Zn<sub>5</sub>Zr<sub>6</sub>Hf in Immm; DFT-r2SCAN; distance between the nearest zirconium and zinc atoms: 2.84 Å; distance between the nearest hafnium and zirconium atoms: 3.01 Å
IrIn<sub>2</sub>O<sub>6</sub> in P4<sub>2</sub>/mnm; DFT-r2SCAN; bulk modulus K: 188 GPa